Simulation summary

[HSE06] yttrium niobate (P2/c): lattice constant a = 5.095 Å, lattice constant b = 5.434 Å, lattice constant c = 5.294 Å, density = 5.599 g/cm³, mean distance to the nearest neighbour = 1.959 Å, β of the conventional cell = 95.97 ° [observed: YNbO4 (β-fergusonite, C2/c): density = 5.57 g/cm³ (calculated from cell)]
[r2SCAN] In2P2S2Te5Se (P1): lattice constant a = 6.650 Å, lattice constant b = 6.794 Å, density = 4.531 g/cm³, mean distance to the nearest neighbour = 2.329 Å, shortest distance from S to its first shell of neighbours = 2.049 Å, longest distance from S to its first shell of neighbours = 2.051 Å
[r2SCAN] Si (C2/m), -1% uniaxial strain along [100]: lattice constant a = 13.69 Å, lattice constant b = 3.851 Å, lattice constant c = 6.349 Å, density = 2.244 g/cm³, mean distance to the nearest neighbour = 2.336 Å, shortest distance from Si to its first shell of neighbours = 2.317 Å [observed: unstrained Si (Fd-3m): density = 2.33 g/cm³ (bulk)]
[r2SCAN] barium trisulfide (Aea2), uniaxial strain ε = -1.2% along [010]: lattice constant a = 7.085 Å, lattice constant b = 8.526 Å, lattice constant c = 7.578 Å, density = 3.388 g/cm³, mean distance to the nearest neighbour = 2.343 Å, shortest distance from Ba to its first shell of neighbours = 3.136 Å [observed: unstrained BaS3 (P-421m): density = 3.94 g/cm³]
[r2SCAN] Cu₂Al₃ (P-3m1): lattice constant a = 4.101 Å, lattice constant c = 4.991 Å, density = 4.751 g/cm³, mean distance to the nearest neighbour = 2.456 Å [observed: a = 4.106, c = 5.094 Å (τ3)]
[r2SCAN] AgIn₃Sb₂Te₂ (P-4m2): lattice constant a = 4.608 Å, lattice constant c = 13.06 Å, density = 5.692 g/cm³, mean distance to the nearest neighbour = 2.814 Å, shortest distance from In to its first shell of neighbours = 2.826 Å, longest distance from In to its first shell of neighbours = 2.848 Å
[r2SCAN] Pb2HgSn3Se6 (C2/m), -3% uniaxial strain along [010]: lattice constant a = 18.56 Å, lattice constant b = 4.203 Å, lattice constant c = 8.874 Å, density = 7.190 g/cm³, mean distance to the nearest neighbour = 2.813 Å, shortest distance from Sn to its first shell of neighbours = 2.724 Å
[r2SCAN+D3(BJ)] InGaSeTe (P3m1), -1% biaxial strain in the (0001) plane: lattice constant a = 4.000 Å, lattice constant c = 17.12 Å, density = 5.478 g/cm³, mean distance to the nearest neighbour = 2.620 Å, shortest distance from Se to its first shell of neighbours = 2.542 Å, longest distance from Se to its first shell of neighbours = 2.640 Å